Simulation summary

Crystal, Space group, Case, Theory, Remark, Result
amorphous In-Ga oxide (In:Ga = 2:1), -, "O atom (neighbours Ga at 1.84 Å (which has 4 O), In at 2.18 Å (6 O), In at 2.20 Å (5 O); 2.19 Å from the defect) at an O vacancy (charge +2; the missing O was bonded to 2 In and 1 Ga; nearest metals In at 2.0 Å, In at 2.1 Å, Ga at 2.4 Å, In at 2.9 Å and Ga at 3.4 Å)", r2SCAN with half a core hole, such values missed their lab check; a learned potential made the glass; includes a lasting rearrangement of the glass, O K-edge XAS onset shift vs. the same atom in the defect-free structure 0.12 eV; O K-edge absorption centroid shift relative to the same atom without the defect -0.46 eV
gaseous SbCl2(NEt2), -, name: dichloro(diethylamido)antimony, binary-encounter-Bethe (BEB) theory on G0W0 levels//ωB97X-D3(BJ), not checked against measurements, electron energy at the ionization cross section maximum 69 eV
"ZnO(0001) (wurtzite, hydroxylated, 5.6 bridging OH/nm²)", -, "surface O atom (bonded to H and Zn, and to In of the adsorbate; donating an H bond to O; 0.6 Å above the adsorbate-free surface's top heavy atom) beside the adsorbed product of the step O-H* + InMe2(dmp) → O-InMe(dmp)* + CH4 (dmp = 3-dimethylaminopropyl), surface coverage 0.92 nm⁻²", r2SCAN ΔSCF on r2SCAN+rVV10 geometries, "its lab check passed, but had no case like this; the slab has an unscreened polarization field; the product may have lower forms", final-state component of the O 1s CLS (referenced to the substrate line) 0.96 eV
metal-insulator-metal stack of monoclinic (010) ZrO2 with (001) TiN electrodes and an additional oxygen dose of 5.5 × 10¹⁴ atoms/cm², -, O atom (bonded to 3 Zr at 2.02 to 2.12 Å; 3.5 Å from the defect's centre; 4.2 Å into the monoclinic ZrO2(010) from the electrode's outer plane) at interstitial F (2.1 Å into the monoclinic ZrO2(010) from the electrode's outer plane) in a stack, r²SCAN, one small model of the interface; includes a wider rearrangement of the stack, q_Bader(O) in the ground state -1.30 e; increase in electron population on the core-hole atom from states within about 1 eV of the Fermi energy 0.00
antipolar Pbca-Hf0.25Zr0.75O2 with 6.25% of the host cations replaced by calcium and 3.12% of the oxygen sites left vacant to compensate, -, "0 GPa, Zr23Hf7Ca2O62 quasirandom supercell, single configuration", r2SCAN+rVV10, -, Bader charge of Ca (average) 1.59 e; Bader charge of Zr (average) 2.68 e; Bader charge of Hf (average) 2.72 e; Bader charge of O (average) -1.35 e
monoclinic ZrO2, P21/c, "Y on Zr's site next to interstitial H, charge -1, spin 1/2, about C1 symmetry, nucleus: Zr with 7 O at 2.03 to 2.29 Å, 3.32 Å from the atom with the most spin", DD-PBE0 on HSE06 geometries, not checked against measurements; this charge is never the stable one, ⁹¹Zr nuclear quadrupole coupling constant (NQCC) -21.9 MHz
tetragonal germania, -, "N_O–N_O pair, charge 0, spin 1, about C2h symmetry, nucleus: O with 3 Ge at 1.88 to 1.90 Å, 2.47 Å from the atom with the most spin, mean of 2 alike", HSE06, -, a_iso(¹⁷O) 2.77 MHz; ¹⁷O dipolar hyperfine coupling T (A∥ = a_iso + 2T) -0.65 MHz; ¹⁷O quadrupolar coupling constant C_Q 7.62 MHz; nuclear quadrupole coupling asymmetry η 0.07; atomic spin population (Voronoi partitioning) 0.001 electrons; s-orbital spin population in the atom's PAW sphere -0.001 electrons
pristine (0001) facet of β-phase Si3N4, -, "F atom (bonded to Si of the surface; one of 2 alike) of reacted CHF3 (split into CHF (on N) and 2 × F (on Si)), surface coverage 0.67 nm⁻²", HSE06 ΔSCF on r2SCAN+rVV10 geometries, "not checked against measurements; the surface is metastable, as it has a lower form; other products may be lower", F 1s binding energy shift relative to F bonded to C in gas-phase CHF3 -3.30 eV
HfAl3, "I4/mmm, no. 139", "unsupported (101) film with a thickness of 0.81 nm, made, tI8 D0₂₂ lattice, 9-layer slab cut 0.90 Å above the next Al layer, Al termination top and bottom, at 300 K, current parallel to [1-1-1]", r²SCAN, not checked against measurements; partly reconstructed from the ideal cut, ballistic conductance per unit width at E − E_F = -0.2 eV 4.40 G₀/nm; ballistic conductance per unit width at E − E_F = -0.1 eV 3.51 G₀/nm; ballistic conductance per unit width at E − E_F = +0.1 eV 3.21 G₀/nm; ballistic conductance per unit width at E − E_F = +0.2 eV 3.25 G₀/nm
reaction Sc(Me-amd)3* → Sc(Me-amd)2* + Me-amd* on Al/Sc-terminated Al3Sc(111) precovered with 2.0 Me-amd per nm², -, "2.03 nm² cell, Me-amd: N,N'-dimethylacetamidinate", harmonic transition-state theory on rev-vdW-DF2, "this method missed its lab check on clean surfaces' barriers; the layer rearranges into a higher form than its reference, and a lower one may exist; any barrier to entering the layer is left out; may be too fast, as any rise to the separated fragments isn't counted", "log10 γ (reaction probability per gas-phase collision with the surface, no blocking by the layer, 300 °C) -12.9"
the reaction N2* → 2 N* on Ru(10-15) precovered with 8.9 NH per nm², -, 1.35 nm² cell, r2SCAN+rVV10//rev-vdW-DF2, "the same calculation in rev-vdW-DF2 missed its lab check on clean surfaces' barriers; the barrier may be too high, as the path starts above the reactants' lowest state", "E_TS − E_IS, with the adsorbed reactant as initial state 1.00 eV; E_TS relative to the gas-phase reactant 0.72 eV; E_TS(covered) − E_TS(clean), both relative to the gas phase 1.31 eV"
amorphous 1:4:1 indium-gallium-zinc oxide, -, "O atom (bonded to 1 In and 2 Ga at 1.82 to 2.10 Å) (the higher in coupling of 2 such), no defects, quench #4", LAK on r2SCAN geometries, such values missed their lab check; a learned potential made the glass, C_Q(¹⁷O) 5.83 MHz
InAlP2 (P-4m2) with Te on 3.12% of the P sites (6.8×10²⁰ cm⁻³), -, "ordered alloy, periodic array of neutral dopants, at the undoped r2SCAN lattice, no spin-orbit coupling", TASK on r2SCAN geometries, the same calculation in HSE06 missed its lab check, "optical effective mass for the same electron doping modeled by a rigid Fermi-level shift in the undoped host 0.470 m0; unscreened plasma frequency ħω_p (rigid-band model of the undoped host, same electron density) 1.41 eV"
Si(001)-(2×1) surface terminated with hydrogen except at the reaction site, -, "band of the Si-H stretch of SiH bonded to Ge and two Si (one mode per cell) at the reacting site after the step Ge2H6(g) → Ge2H5* + H* (at the two atoms of one dimer (bare Si and bare Ge)), computational cell 2.4 nm² in area", rev-vdW-DF2, not checked against measurements; the product may have lower forms, "infrared intensity I_⊥ (per cell, field perpendicular to the surface plane) 20 km/mol"
"shorted Hf0.5Zr0.5O2 FeCAP (Pca21 phase, (001) orientation) with RuAl(110) on both sides", -, "8 cation planes thick, ordered alloy, CsCl-type RuAl strained to fit the film, abrupt single-domain model, polarization counted from cubic fluorite, with 1/2 F added for each outermost cation at its top interface, polarized away from the top interface, planes counted from the interface that the polarization points away from", r2SCAN+rVV10, not checked against measurements, DOS(E_F) of cation plane 1 0.033 per eV per cation; DOS(E_F) of cation plane 2 0.0021 per eV per cation; DOS(E_F) of cation plane 3 0.00012 per eV per cation; DOS(E_F) of cation plane 4 1.1e-05 per eV per cation; DOS(E_F) of cation plane 5 3.2e-05 per eV per cation; DOS(E_F) of cation plane 6 0.00038 per eV per cation
gaseous Be(OH), -, name: hydroxoberyllium, binary-encounter-Bethe (BEB) theory on G0W0 levels//ωB97X-D3(BJ), not checked against measurements, electron energy at the ionization cross section maximum 70 eV
"initially bare CoSi2(111), ending in a Si-Co-Si trilayer, after adsorbing 0.9 N per nm²", -, "removal of one surface atom as Co(g), 1.10 nm² cell", r2SCAN+rVV10, "not checked against measurements; a rebuilt layer, which a real surface needn't reach; an upper bound; r2SCAN+rVV10's magnetism here may be an artefact", "removal energy of the most easily removed site found, with surface species providing any ligands 5.32 eV"
bare Rh(111), -, "ordered monolayer of the carboxylic acid C9H18O2 (R-COOH → RCOO* + ½ H2, R = octyl), 4.02 molecules per nm², 1 per cell", r2SCAN+rVV10 on rev-vdW-DF2 geometries, this kind of calculation missed its lab check; such changes were mostly too negative, ΔWF upon coating -1.36 eV
substitutional Pd at a top-layer Si site of the Si-terminated Mo3Si(110) surface, -, -, rev-vdW-DF2, -, height of the palladium atom over the uppermost atoms of the pristine surface 0.31 Å; deviation of the palladium atom from the regular lattice position 0.34 Å; shortest d(Pd–Mo) 2.74 Å; Bader charge on Pd -0.56 e; maximum relaxation distance of any host atom 0.13 Å
amorphous Na2Si2O5, -, "one N2 molecule, at one cell's bottleneck, in a ring of 4 Na, 3 Si and 7 O atoms, centred 1.28 Å from the nearest atom of the undisturbed glass, closest contact N to Na 2.48 Å", transition-state theory on r2SCAN+rVV10, not checked against measurements; a learned potential made the glass; bonds of the glass change; a lower path may be missing; uncertain by an order of magnitude or more; a real film may be far more permeable, "cell-specific log10 permeability (mol/(m s Pa), dilute gas, T = 25 °C) -40.0; cell-specific log10 permeability (mol/(m s Pa), dilute gas, T = 200 °C) -30.9; cell-specific log10 permeability (mol/(m s Pa), dilute gas, T = 400 °C) -26.1"
lone In adatom at a step of W(110) whose edge runs along a close-packed row, -, -, PBEsol, -, "energy change for attachment to the step from the lower terrace, relative to the terrace site -0.714 eV"
non-crystalline In-Zn oxide of metal composition In:Zn = 2:1, -, "O atom (of a hydroxyl; neighbours Zn at 1.98 Å (which has 4 O), In at 2.23 Å (6 O), In at 2.27 Å (6 O); H at 0.969 Å; 0.97 Å from the defect) at an O vacancy holding two H (charge +2; as one H on metal and a hydroxyl; the missing O was bonded to 3 In and 1 Zn; nearest metals In at 2.1 Å, In at 2.1 Å, In at 2.6 Å, Zn at 2.9 Å and In at 3.2 Å)", r2SCAN ΔSCF, "a learned potential made the glass; without the cell's charged background, about 0.2 eV higher per unit of positive charge", oxygen 1s core-level binding energy minus its mean value in the film without defects 2.04 eV
Zn_2/NH-TiN(111) (full NH layer on the next N sites), -, "minimum-energy configuration found, non-reacted with the surface", PBEsol, the same calculation in r2SCAN+rVV10 missed its lab check; an idealized termination, binding energy per atom relative to isolated adatoms (positive = bound) 0.08 eV; energy required to detach a single atom from the cluster onto the bare surface as an isolated adatom 0.15 eV; formation energy per atom relative to the bulk metal 1.37 eV; E_b = (E_slab + n E_atom − E_cluster/slab)/n 0.21 eV
HZO (HfZrO4), "Pc, no. 7", "Sc_Hf–Sc_Hf pair, polar orthorhombic phase, Hf and Zr in alternate (001) planes, charge -1, spin 1/2, about C1 symmetry, nucleus: O with 2 Sc at 2.15 to 2.25 Å and 1 Zr at 2.25 Å, with the most spin", PBEsol on HSE06 geometries, this charge is never the stable one, a_iso(¹⁷O) -22.5 MHz; ¹⁷O dipolar hyperfine coupling T (A∥ = a_iso + 2T) -86.5 MHz; ¹⁷O quadrupolar coupling constant C_Q -9.25 MHz; atomic spin population (Voronoi partitioning) 0.591 electrons